Simulation summary

Fm-3m RbF(100) on Amm2 BaTiO3(100), fit 2 | r²SCAN+rVV10 | separation work 1.47 J m-2 | closest atomic contact across the interface 2.02 angstrom | interface dipole potential -2.90 eV
film of cubic AlAs(110) on cubic GaP(110) | r²SCAN+rVV10 | separation work 2.06 J m-2 | closest atomic contact across the interface 2.36 angstrom | interface dipole potential -0.155 eV
film of tetragonal SnO2(100) on tetragonal AlInP2(100) [zincblende (110)], fit 2 | r²SCAN+rVV10 | separation work 1.70 J m-2 | closest atomic contact across the interface 1.70 angstrom | interface dipole potential 0.341 eV
film of cubic RbCl(100) on tetragonal Ca4Sb2O(001) | r²SCAN+rVV10 | separation work 0.621 J m-2 | closest atomic contact across the interface 2.90 angstrom | interface dipole potential -1.86 eV
film of hexagonal PbI2(0001) [4H polytype] on orthorhombic PbCl2(001) | r²SCAN+rVV10 | separation work 0.245 J m-2 | closest atomic contact across the interface 3.68 angstrom | interface dipole potential -0.214 eV
film of cubic SrSe(100) on cubic ZrO2(111), fit 2 | r²SCAN+rVV10 | separation work 0.629 J m-2 | closest atomic contact across the interface 2.41 angstrom | interface dipole potential -0.612 eV
film of hexagonal GaN(10-10) on hexagonal MoTe2(0001) | r²SCAN+rVV10 | separation work 0.489 J m-2 | closest atomic contact across the interface 3.28 angstrom | interface dipole potential 0.257 eV
film of Cd(0001) on Ta-terminated TaN(0001) (tungsten carbide structure) | r²SCAN+rVV10 | ideal work of separation (W_sep) 2.95 J m-2 | work of adhesion (limited to the metal's work of cohesion) 0.919 J m-2 | contact angle 0 deg | interfacial distance 2.49 angstrom
film of cubic RhSi(100) on tetragonal ZnSb2O6(100) | r²SCAN+rVV10 (remark: this method failed a lab check: work of separation) | separation work 2.28 J m-2
P-3m1 MgCl2(0001) on Fm-3m ZrO2(111) | r²SCAN+rVV10 | separation work 0.338 J m-2 | closest atomic contact across the interface 3.34 angstrom | interface dipole potential -0.524 eV
film of V(110) on Al2O3(01−12) (corundum structure) | r²SCAN+rVV10 (remark: this method failed a lab check: a work of adhesion's change between two substrates) | ideal work of separation (W_sep) 2.24 J m-2 | work of adhesion (limited to the metal's work of cohesion) 2.24 J m-2 | contact angle 104 deg
film of cubic SrSe(100) on cubic YNiSb(110), fit 2 | r²SCAN+rVV10 | separation work 0.747 J m-2 | closest atomic contact across the interface 2.89 angstrom | interface dipole potential -0.724 eV
film of hexagonal WC(10-11) on tetragonal CuAl2(101) | r²SCAN+rVV10 | separation work 3.56 J m-2 | closest atomic contact across the interface 2.10 angstrom | CPD -0.488 eV
film of tetragonal In(001) on orthorhombic BiVO4(010) | r²SCAN+rVV10 (remark: this method failed a lab check: work of separation) | separation work 0.561 J m-2
Fm-3m CdF2(110) on Ia-3 Lu2O3(110) | r²SCAN+rVV10 | separation work 2.40 J m-2 | closest atomic contact across the interface 2.16 angstrom | interface dipole potential 0.326 eV
film of cubic LiBr(100) on hexagonal BeO(10-10) | r²SCAN+rVV10 | separation work 0.354 J m-2 | closest atomic contact across the interface 1.99 angstrom | interface dipole potential 0.496 eV
Fm-3m NaF(100) on I-4 ZnIn2Te4(001), fit 2 | r²SCAN+rVV10 | separation work 0.341 J m-2 | closest atomic contact across the interface 2.21 angstrom | interface dipole potential -1.21 eV
P42/mnm CoF2(100) on Pnma YScO3(001) | r²SCAN+rVV10 | separation work 2.46 J m-2 | closest atomic contact across the interface 1.91 angstrom | interface dipole potential 1.69 eV
film of cubic ScAs(100) on cubic TmIn3(110) | r²SCAN+rVV10 | separation work 1.29 J m-2 | closest atomic contact across the interface 2.78 angstrom | CPD 0.715 eV
film of orthorhombic LaYO3(001) on cubic HfO2(110) | r²SCAN+rVV10 | separation work 2.64 J m-2 | closest atomic contact across the interface 2.04 angstrom | interface dipole potential -1.36 eV
P-6m2 WC(10-10) on I4/mmm TiH2(112), fit 3 | r²SCAN+rVV10 | separation work 3.05 J m-2 | closest atomic contact across the interface 2.03 angstrom | CPD 2.14 eV
film of cubic Cu(100) on hexagonal Hf(10-10) | r²SCAN+rVV10 | separation work 3.68 J m-2 | closest atomic contact across the interface 2.54 angstrom | CPD 0.671 eV
film of cubic LiCl(100) on tetragonal HgCdTe2(100) [zincblende (110)] | r²SCAN+rVV10 | separation work 0.173 J m-2 | closest atomic contact across the interface 3.18 angstrom | interface dipole potential 0.0691 eV
film of cubic Co2MnSi(211) on orthorhombic Ru5Si3(100) | r²SCAN+rVV10 | separation work 4.98 J m-2 | closest atomic contact across the interface 2.25 angstrom | CPD -0.289 eV